Simulation summary

We ran r²SCAN shifted to the HSE06 gap on CsKO3Te (P-3m1) and found that its threshold energy for direct absorption of 1 per micrometer is 4.84 eV, its computed absorption onset relative to the band gap is 0.16 eV, its threshold energy for direct absorption of 10 per micrometer is 4.88 eV, its α_dir(589 nm) is 0.00 per μm and its ideal solar cell efficiency for a 0.5 μm thick absorber with direct absorption only is 0.0 %. We ran r²SCAN+rVV10 shifted to the HSE06 gap on Cl6CsSbSr (P312) and found that its threshold energy for direct absorption of 1 per micrometer is 4.40 eV, its computed absorption onset relative to the band gap is 0.02 eV, its threshold energy for direct absorption of 10 per micrometer is 4.48 eV, its α_dir(589 nm) is 0.00 per μm and its ideal solar cell efficiency for a 0.5 μm thick absorber with direct absorption only is 0.0 %. We ran r²SCAN+rVV10 shifted to the HSE06 gap on C15H16N2S (P-1) and found that its threshold energy for direct absorption of 1 per micrometer is 4.22 eV, its computed absorption onset relative to the band gap is 0.16 eV, its threshold energy for direct absorption of 10 per micrometer is 4.35 eV, its α_dir(589 nm) is 0.00 per μm and its ideal solar cell efficiency for a 0.5 μm thick absorber with direct absorption only is 0.0 %. We ran r²SCAN+rVV10 shifted to the HSE06 gap on C8H2O3Br2 (P-1) and found that its threshold energy for direct absorption of 1 per micrometer is 3.48 eV, its computed absorption onset relative to the band gap is 0.12 eV, its threshold energy for direct absorption of 10 per micrometer is 3.66 eV, its α_dir(589 nm) is 0.00 per μm and its ideal solar cell efficiency for a 0.5 μm thick absorber with direct absorption only is 1.4 %. When (VO)2(SeO3)2·5H2O (C2/c) is calculated with r²SCAN+U+rVV10 shifted to the HSE06 gap, the threshold energy for direct absorption of 1 per micrometer is 4.06 eV, the computed absorption onset relative to the band gap is 0.26 eV, the threshold energy for direct absorption of 10 per micrometer is 5.76 eV, the α_dir(589 nm) is 0.00 per μm and the ideal solar cell efficiency for a 0.5 μm thick absorber with direct absorption only is 0.1 %. When F6GeHg3O2 (P-3m1) is calculated with r²SCAN+rVV10 shifted to the HSE06 gap, the threshold energy for direct absorption of 1 per micrometer is 3.77 eV, the computed absorption onset relative to the band gap is 0.20 eV, the threshold energy for direct absorption of 10 per micrometer is 5.67 eV, the α_dir(589 nm) is 0.00 per μm and the ideal solar cell efficiency for a 0.5 μm thick absorber with direct absorption only is 0.4 %. When K3Tb2DySe6 (C2/m) is calculated with r²SCAN+rVV10 shifted to the HSE06 gap (remark: 4f levels left out), the threshold energy for direct absorption of 1 per micrometer is 3.49 eV, the computed absorption onset relative to the band gap is 0.80 eV, the threshold energy for direct absorption of 10 per micrometer is 3.59 eV, the α_dir(589 nm) is 0.00 per μm and the ideal solar cell efficiency for a 0.5 μm thick absorber with direct absorption only is 1.0 %. We ran r²SCAN+rVV10 shifted to the HSE06 gap on Pr3CCl5 (C2/c) (remark: 4f levels left out) and found that its threshold energy for direct absorption of 1 per micrometer is 3.20 eV, its computed absorption onset relative to the band gap is 0.06 eV, its threshold energy for direct absorption of 10 per micrometer is 3.26 eV, its α_dir(589 nm) is 0.00 per μm and its ideal solar cell efficiency for a 0.5 μm thick absorber with direct absorption only is 2.7 %. When K2Al(CO3)(PO4) (P21/m) is calculated with r²SCAN shifted to the HSE06 gap, the threshold energy for direct absorption of 1 per micrometer is 7.94 eV, the computed absorption onset relative to the band gap is 1.00 eV, the threshold energy for direct absorption of 10 per micrometer is 8.90 eV, the α_dir(589 nm) is 0.00 per μm and the ideal solar cell efficiency for a 0.5 μm thick absorber with direct absorption only is 0.0 %. When Bi2K3O12V3 (C2/c) is calculated with r²SCAN shifted to the HSE06 gap, the threshold energy for direct absorption of 1 per micrometer is 4.17 eV, the computed absorption onset relative to the band gap is 0.02 eV, the threshold energy for direct absorption of 10 per micrometer is 4.28 eV, the α_dir(589 nm) is 0.00 per μm and the ideal solar cell efficiency for a 0.5 μm thick absorber with direct absorption only is 0.0 %. We ran r²SCAN+U shifted to the HSE06 gap on AcCrMoO6 (P312) and found that its threshold energy for direct absorption of 1 per micrometer is 2.94 eV, its computed absorption onset relative to the band gap is 0.37 eV, its threshold energy for direct absorption of 10 per micrometer is 3.17 eV, its α_dir(589 nm) is 0.00 per μm and its ideal solar cell efficiency for a 0.5 μm thick absorber with direct absorption only is 4.7 %. When C12H16Br2 (P21/c) is calculated with r²SCAN+rVV10 shifted to the HSE06 gap, the threshold energy for direct absorption of 1 per micrometer is 3.95 eV, the computed absorption onset relative to the band gap is 0.35 eV, the threshold energy for direct absorption of 10 per micrometer is 4.18 eV, the α_dir(589 nm) is 0.00 per μm and the ideal solar cell efficiency for a 0.5 μm thick absorber with direct absorption only is 0.0 %. When C13H13ClN4O6 (P-1) is calculated with r²SCAN+rVV10 shifted to the HSE06 gap, the threshold energy for direct absorption of 1 per micrometer is 3.42 eV, the computed absorption onset relative to the band gap is 0.03 eV, the threshold energy for direct absorption of 10 per micrometer is 3.46 eV, the α_dir(589 nm) is 0.00 per μm and the ideal solar cell efficiency for a 0.5 μm thick absorber with direct absorption only is 1.0 %. When BaP2TeO8 (C2/m) is calculated with r²SCAN shifted to the HSE06 gap, the threshold energy for direct absorption of 1 per micrometer is 4.28 eV, the computed absorption onset relative to the band gap is 0.08 eV, the threshold energy for direct absorption of 10 per micrometer is 4.29 eV, the α_dir(589 nm) is 0.00 per μm and the ideal solar cell efficiency for a 0.5 μm thick absorber with direct absorption only is 0.0 %. We ran r²SCAN shifted to the HSE06 gap on potassium uranate (K2UO4) (Pbam) and found that its threshold energy for direct absorption of 1 per micrometer is 4.09 eV, its computed absorption onset relative to the band gap is 0.10 eV, its threshold energy for direct absorption of 10 per micrometer is 4.78 eV, its α_dir(589 nm) is 0.00 per μm and its ideal solar cell efficiency for a 0.5 μm thick absorber with direct absorption only is 0.0 %. When SrGa2SnO6 (R-3) is calculated with r²SCAN shifted to the HSE06 gap, the threshold energy for direct absorption of 1 per micrometer is 5.13 eV, the computed absorption onset relative to the band gap is 0.26 eV, the threshold energy for direct absorption of 10 per micrometer is 5.68 eV, the α_dir(589 nm) is 0.00 per μm and the ideal solar cell efficiency for a 0.5 μm thick absorber with direct absorption only is 0.0 %. When BeCl4NaTl (P2_1/m) is calculated with r²SCAN shifted to the HSE06 gap + SOC, the threshold energy for direct absorption of 1 per micrometer is 5.29 eV, the computed absorption onset relative to the band gap is 0.23 eV, the threshold energy for direct absorption of 10 per micrometer is 5.46 eV, the α_dir(589 nm) is 0.00 per μm and the ideal solar cell efficiency for a 0.5 μm thick absorber with direct absorption only is 0.0 %. When Cs2F7I (C2/c) is calculated with r²SCAN shifted to the HSE06 gap, the threshold energy for direct absorption of 1 per micrometer is 5.02 eV, the computed absorption onset relative to the band gap is 0.02 eV, the threshold energy for direct absorption of 10 per micrometer is 5.03 eV, the α_dir(589 nm) is 0.00 per μm and the ideal solar cell efficiency for a 0.5 μm thick absorber with direct absorption only is 0.0 %. When ClHI2Rb4 (P2/m) is calculated with r²SCAN+rVV10 shifted to the HSE06 gap, the threshold energy for direct absorption of 1 per micrometer is 4.75 eV, the computed absorption onset relative to the band gap is 0.15 eV, the threshold energy for direct absorption of 10 per micrometer is 4.84 eV, the α_dir(589 nm) is 0.00 per μm and the ideal solar cell efficiency for a 0.5 μm thick absorber with direct absorption only is 0.0 %. We ran r²SCAN+rVV10 shifted to the HSE06 gap on ordered SrSe0.5S0.5 (R-3m) and found that its threshold energy for direct absorption of 1 per micrometer is 3.74 eV, its computed absorption onset relative to the band gap is 0.58 eV, its threshold energy for direct absorption of 10 per micrometer is 3.92 eV, its α_dir(589 nm) is 0.00 per μm and its ideal solar cell efficiency for a 0.5 μm thick absorber with direct absorption only is 0.3 %. We ran r²SCAN+U shifted to the HSE06 gap on Mg2MnNb2O8 (C2/c) and found that its threshold energy for direct absorption of 1 per micrometer is 3.85 eV, its computed absorption onset relative to the band gap is 0.03 eV, its threshold energy for direct absorption of 10 per micrometer is 3.94 eV, its α_dir(589 nm) is 0.00 per μm and its ideal solar cell efficiency for a 0.5 μm thick absorber with direct absorption only is 0.2 %. We ran r²SCAN+U shifted to the HSE06 gap on AcCa2O6U (R3) and found that its threshold energy for direct absorption of 1 per micrometer is 4.24 eV, its computed absorption onset relative to the band gap is 0.25 eV, its threshold energy for direct absorption of 10 per micrometer is 5.58 eV, its α_dir(589 nm) is 0.00 per μm and its ideal solar cell efficiency for a 0.5 μm thick absorber with direct absorption only is 0.0 %. We ran r²SCAN shifted to the HSE06 gap on CsF6GaSr (P312) and found that its threshold energy for direct absorption of 1 per micrometer is 8.44 eV, its computed absorption onset relative to the band gap is 0.48 eV, its threshold energy for direct absorption of 10 per micrometer is 9.05 eV, its α_dir(589 nm) is 0.00 per μm and its ideal solar cell efficiency for a 0.5 μm thick absorber with direct absorption only is 0.0 %. We ran r²SCAN+rVV10 shifted to the HSE06 gap on Ba2SiSe4 (Ama2) and found that its threshold energy for direct absorption of 1 per micrometer is 3.80 eV, its computed absorption onset relative to the band gap is 0.31 eV, its threshold energy for direct absorption of 10 per micrometer is 3.94 eV, its α_dir(589 nm) is 0.00 per μm and its ideal solar cell efficiency for a 0.5 μm thick absorber with direct absorption only is 0.3 %.